First-principles data

hydroxylated (101) face of α-cristobalite SiO<sub>2</sub> with 4.9 OH nm⁻² present as single silanols, band of the O-H stretch of OH bonded to Hf (the 2nd highest in wavenumber of 3 such; one mode per cell) at the reacting site before the step Hf-O-H* + Zr(NMe2)4 → Hf-O-Zr(NMe2)3* + HNMe2 (earlier: HfCl4 binds at O-H and loses Cl as HCl, then H2O replaces the grafted group's Cl with OH, releasing HCl (three times)), cell covering 1.6 square nanometres | DFT (PBEsol) (remark: not checked against measurements; rough, from few k-points) | IR intensity per cell summed over both in-plane directions 140 km/mol